Calculated properties

Within transition-state theory on ωB97M-V//r2SCAN+rVV10, the etch step (*Si)3SiCl + HF(g) → (*Si)2SiClF + *SiH (HF breaking the Si-Si back bond) on Si(111), with one Cl on each top Si atom (1.15 nm² cell) (remark: r2SCAN+rVV10 missed its lab check on barriers; a higher saddle may lie on the way; other bonds change too) is found to have a common logarithm of the reaction frequency per free site in s⁻¹ at 25 °C, gas supplied at 1 Torr of -36.4, a common logarithm of the reaction frequency per free site in s⁻¹ at 250 °C, gas supplied at 1 Torr of -19.6, a common logarithm of the reaction frequency per free site in s⁻¹ at 600 °C, gas supplied at 1 Torr of -10.6 and a base-10 logarithm of the forward rate constant in s⁻¹ at 25 °C, with the adsorbed state as the initial state of -30.1.

Within transition-state theory on HSE06-D3(BJ)//r2SCAN+rVV10 with a CCSD(T) cluster correction, the etch step (*O)2SiF2 + CF4(g) → (*O)SiF3 + *OCF3 (CF4 breaking the Si-O back bond; once the site has reacted with 1 HF) on amorphous SiO₂ surface with a coverage of 4.1 OH/nm² (central Si with r(Si–F) = 1.57, 1.58 Å and r(Si–O) = 1.60, 1.61 Å before reaction, scissile bond 1.61 Å, A_cell = 1.45 nm²) (remark: r2SCAN+rVV10 missed its lab check on barriers; one patch of a glass that a learned potential made; one site of one small amorphous model; the surface is metastable, as it has a lower form) is found to have a decadic logarithm of the barrier-crossing frequency per vacant site in s⁻¹ from the gas at 1 Torr and 25 °C of -50.6, a decadic logarithm of the barrier-crossing frequency per vacant site in s⁻¹ from the gas at 1 Torr and 250 °C of -28.1, a decadic logarithm of the barrier-crossing frequency per vacant site in s⁻¹ from the gas at 1 Torr and 600 °C of -16.0, a log10 of the forward rate constant (s⁻¹) at 25 °C, starting from the adsorbed reactant of -42.9 and a log10 of the forward rate constant (s⁻¹) at 250 °C, starting from the adsorbed reactant of -19.5.